Within HSE06 (relaxed in HSE06), N occupying the oxygen site in amorphous 1:4:1 In-Ga-Zn oxide (O site with d(O–Ga) = 1.82 Å, d(O–Zn) = 1.96 Å, d(O–In) = 2.08 Å in the defect-free cell) (remark: a learned potential made the glass; not checked against measurements, and a related check on crystals missed; one site in one model) is found to have a (+/0) CTL below the CBM of 1.51 eV, a (0/-) CTL below the CBM of 0.55 eV, a (+/-) CTL above the VBM of 1.78 eV, a (+/0) CTL above the VBM of 1.30 eV and a (0/-) CTL above the VBM of 2.26 eV.
Ta on a lattice site (Ta_Si) in Si (lowest-energy structure taken separately for each charge) was studied in DD-r²SCAN, where its relaxation volume (charge state +1, electron reservoir at the VBM) equals 1.3 Å^3, its ΔV_rel (q = +1, EF = EC) equals -1.5 Å^3, its biaxial strain coefficient of the formation energy ((001) plane, tensile strain positive) in charge state +1, Fermi energy at the valence-band maximum equals -10 meV/%, its rate of change of the formation energy with uniaxial-stress tensile strain along [110], q = +1, Fermi energy at the valence band edge, lowest value over orientations equals -65 meV/% and its formation energy change per unit tensile strain under [110] uniaxial stress, highest value over orientations, q = +1, EF at the valence band maximum equals 55 meV/%.
Within RPBE//rev-vdW-DF2, the reaction Ni(NO)* → Ni* + NO* on Ni/Si-terminated NiSi(111) (remark: the surface itself rearranges) is found to have an ETS − EIS, with the adsorbed reactant as initial state of 1.01 eV.
the Ir⁺ + O + 2e⁻ channel of gas-phase IrO electron ionization was studied in r²SCAN-D4//ωB97X-D3(BJ) (remark: not checked against measurements; a ground state's spin is unsure), where its reaction threshold energy from thermochemistry at 0 K equals 13.78 eV.
Within LAK + Boltzmann transport with a constant mean free path, InPd2Y2 (space group P4/mbm) (DFT-r2SCAN optimised crystal structure) (remark: not checked against measurements) is found to have a transverse orbital magnetoresistance ratio averaged over three axes for field times mean free path of 100 T nm of 3.8 %, a transverse orbital magnetoresistance ratio averaged over three axes for field times mean free path of 1000 T nm of 77 %, an orbital Δρ∥/ρ0 averaged over three axes at Bℓ = 100 T·nm of 1.0 % and an orbital Δρ∥/ρ0 averaged over three axes at Bℓ = 1000 T·nm of 14 %.
Within RPBE//rev-vdW-DF2, a layer of adsorbed SiF on the Si-terminated PtSi(011) slab (axes labelled so that b < a < c) (surface cell area 1.58 nm²) (remark: not checked against measurements; the surface itself rearranges; at best metastable in rev-vdW-DF2; a forced packing, past saturation) is found to have a mean energy of formation per adspecies at a surface density of 12.7 nm⁻², relative to HF(g), SiH4(g) and H2(g) of -0.41 eV.
The reaction N(surface) + 3 HF(g) → 3 F(surface) + NH3(g) on rearranged, initially bare β-Si3N4(0001) with 5.3 N/nm² each replaced by 3 F (1.50 nm² surface cell) was studied in RPBE//r²SCAN+rVV10 (remark: not checked against measurements; a rebuilt layer, which a real surface needn't reach; its edge-sharing tetrahedra may be unusually reactive), where its ΔEr averaged over coverage from 0 to this value equals -4.70 eV and its ΔEr averaged over the coverage interval starting at 4.0 nm⁻² and ending at this coverage equals -2.59 eV.
Within PBEsol on r²SCAN geometries, substitutional V on the Ti site in amorphous TiN (mean across local environments, one per site) (remark: not checked against measurements; a learned potential made the glass; sites were chosen for an easy hop of the host's atom) is found to have an E_bind to an adjacent Ti vacancy (> 0 for attraction) of 0.01 eV, a vacancy-mediated migration barrier into an adjacent Ti vacancy of 1.52 eV and an activation energy offset from titanium self-diffusion by vacancy hopping (migration energy difference minus vacancy binding energy) of 0.09 eV.
the 70-degree asymmetric boundary where the (1 -1 0) face of one C11b WSi2 grain meets the (5 -1 -12) face of another was studied in r²SCAN, where its largest void radius, taken to atomic centers with no atomic radius subtracted equals 2.05 Å.
the isolated neutral Sr–La diatomic system (lowest state found, referenced to the free atoms) was studied in scalar-relativistic LDA (remark: not checked against measurements), where its pair potential V(r) at r = 0.8 Å equals 608.2 eV, its pair potential V(r) at r = 0.9 Å equals 390.5 eV, its pair potential V(r) at r = 1 Å equals 260.9 eV, its pair potential V(r) at r = 1.1 Å equals 177.9 eV, its pair potential V(r) at r = 1.2 Å equals 122.1 eV and its pair potential V(r) at r = 1.3 Å equals 84.48 eV.
pseudomorphic Ru on bare WC(0001), ending in W (2 monolayers) was studied in r²SCAN+rVV10, where its workfunction equals 4.60 eV, its shortest bond from the contact layer to a substrate W atom equals 2.73 Å, its average Bader charge of the first-layer atoms equals -0.20 e, its magnitude of the Hirshfeld spin population N↑ − N↓ per atom in the top layer equals 0.00 μB and its d-band center of the top layer relative to the Fermi level equals -1.35 eV.
The reaction Mo(NtBu)2(NMe2)2 → Mo(NtBu)(NMe2)2* + NtBu* (Mo(NtBu)2(NMe2)2 = bis(tert-butylimido)bis(dimethylamido)molybdenum) on clean ruthenium (0001) surface (1.57 nm² supercell) was studied in r²SCAN+rVV10 (remark: this method missed its lab check on barriers; other bonds change too), where its Ea from the adsorbed state equals 0.44 eV, its apparent activation energy relative to the separated reactants equals -3.76 eV and its greatest barrier out of a local minimum on the reaction path equals 0.55 eV.
Within DD-r²SCAN, an In-on-Zn antisite (In_Zn) in ZnGaInO4 (space group P2/m) (cation-ordered cell, minimum-energy defect configuration for every charge state) (remark: not checked against measurements) is found to have a relaxation volume (charge state +1, electron reservoir at the VBM) of 8.5 Å^3, a ΔV_rel (q = +1, EF = EC) of 12.2 Å^3, a biaxial strain coefficient of the formation energy ((001) plane, tensile strain positive) in charge state +1, Fermi energy at the valence-band maximum of 12 meV/% and a linear coefficient of E_f(ε) for uniaxial stress in the [100] direction, ε > 0 in tension, charge state +1, εF at the VBM of -12 meV/%.
The reaction O-H* + HfCp2Me2 → O-Hf(C5H5)2Me* + CH4 (HfCp2Me2 = bis(cyclopentadienyl)dimethylhafnium) at a full inhibitor layer of trimethoxy(propyl)silane (bound by Si(nPr)(OMe)3 + H* → SiC5H13O2* + CH4O; 2.8 per nm²), less one molecule per cell, on amorphous SiO2 with 4.1 OH per nm² (1.45 nm² cell) was studied in r²SCAN+rVV10 (remark: one patch of a glass that a learned potential made; the slab has a lower form), where its qB(reacting O, TS) from Bader charge analysis equals -1.48 e, its qB(reacting H, TS) from Bader charge analysis equals 0.53 e, its qB(reacting Hf, TS) from Bader charge analysis equals 2.19 e and its qB(reacting C, TS) from Bader charge analysis equals -0.47 e.
Within r²SCAN+rVV10//rev-vdW-DF2, SiH2OCH(CH3)2* on Si-terminated C54-TiSi2(111) (remark: the same calculation in rev-vdW-DF2 missed its lab check) is found to have a formation energy relative to CH4(g), H2O(g), SiH4(g) and H2(g) of 0.71 eV.
the Σ19 (532)[-111] symmetric tilt grain boundary in diamond-cubic Ge was studied in r²SCAN (remark: from thin grains and few k-points, so it can be tenths of an eV off; a lower structure may exist; may depend on the cell's size), where its position of the highest occupied level relative to the bulk valence band edge equals -0.20 eV and its lowest empty level relative to the bulk CBM equals -0.13 eV.
an O vacancy near the interface of amorphous SiO2 on amorphous InGaZnO4 (model 2) (0.5 Å into the amorphous SiO2 from interface 2, at a site bonded to 1 Si + 2 Zn) was studied in HSE (remark: one site in one model; one charge is only metastable; includes a wider rearrangement of the stack; not converged with the cell's size; this method missed its lab check; includes rebonding), where its vertical charge transition level above the VBM of amorphous InGaZnO4 (charge +1 → +2) equals 0.51 eV, its reorganisation energy released in charge state +2 after vertical charge transition from +1 equals 2.60 eV and its ΔQ = (Σ mi ΔR_i²)^½ between charge states +2 and +1 equals 12.2 amu^½ Å.
the gas-phase reaction ScCl2(NHMe) → ScCl2 + NHMe was studied in PBE0-D3(BJ), where its reactant Sc-N distance to the leaving group equals 1.935 Å, its cumulative Wiberg-Mayer bond order of the leaving ligand to the remaining fragment equals 1.10, its relaxed force constant of the bond that breaks equals 314 N/m, its net Bader charge on the leaving group in the reactant equals -0.55 e and its electronic dissociation energy to unrelaxed fragments equals 399 kJ/mol.
Within r²SCAN, substitutional N at the O site in amorphous Ga2O3 (O site, first coordination shell in the undefected structure: 3 Ga at 1.83, 1.93, 1.95 Å) (remark: a learned potential made the glass; not checked against measurements, and a related check on crystals missed; a single hole may be bound too weakly; one site in one model) is found to have a defect correlation energy U_eff of -0.18 eV.
Within transition-state theory on ωB97M-V//r²SCAN+rVV10, (cyclopentadienyl)tris(dimethylamido)hafnium adsorbed on a full inhibitor layer of (dimethylamino)trimethylsilane (bound by SiMe3(NMe2) + H* → SiC3H9* + C2H7N; 2.5 per nm²), less one molecule per cell, on amorphous HfO2 with 6.7 OH per nm² (1.19 nm² cell) (remark: not checked against measurements; one patch of a glass that a learned potential made; with estimated vibrations) is found to have an Arrhenius E_des for intact molecular desorption at 250 °C of 1.17 eV, a decadic logarithm of the molecular desorption rate constant in s⁻¹ at 150 °C of 5.1, a decadic logarithm of the molecular desorption rate constant in s⁻¹ at 250 °C of 7.8 and a decadic logarithm of the molecular desorption rate constant in s⁻¹ at 350 °C of 9.6.
Within LAK on r²SCAN geometries, an In atom (bonded to 6 O; 3.25 Å from the defect) at an O vacancy (charge +2; the missing O was bonded to 2 In and 1 Zn; nearest metals Zn at 2.2 Å, In at 2.3 Å, In at 2.7 Å, Zn at 3.2 Å and In at 3.3 Å) in a-InGaZnO (In:Ga:Zn = 5:1:3) (remark: such values missed their lab check, which had only other elements; a learned potential made the glass) is found to have a ¹¹⁵In NMR quadrupolar coupling parameter C_Q of 87 MHz.
Within a collision-limit estimate on CCSD(T)//PBE0-D3(BJ), the gas-phase reaction Sn(vinyl)Cl3 → SnCl3 + vinyl (remark: not checked against measurements) is found to have an upper limit of log10 k∞ (k∞ in s⁻¹) at 200 °C of -15.6, an upper limit of log10 k∞ (k∞ in s⁻¹) at 300 °C of -9.6 and an upper limit of log10 k∞ (k∞ in s⁻¹) at 400 °C of -5.3.
Within ωB97M-V/SMD//B3LYP-D4, the attack of an F⁻ ion on Ge(GeH3)F2–H (a cluster mimicking germanium) with Ge–H bond cleavage under aqueous conditions (3 additional explicit water molecules, 1 M etchant, associative mechanism) (remark: this method missed its lab check; no saddle was found, so a constrained structure stands in for it; in ωB97M-V/SMD it lies below a neighboring minimum, so is no barrier from that side) is found to have a Gibbs free energy of the first transition state (Ge-F bond formation) relative to the separated reactants at 25 °C of 32.8 kJ/mol.
Within RPBE on r²SCAN+rVV10 geometries, one Ti atom on free-standing monolayer 1T-TiS2 with one S vacancy in the upper face (remark: the same calculation in r2SCAN+rVV10 missed its lab check; a lower state that displaces an atom of the sheet isn't counted) is found to have a binding energy at the global-minimum site with respect to the free atom, positive if bound of 4.87 eV and an energy of the most strongly bound site measured from the adatom state on the pristine sheet of 0.46 eV.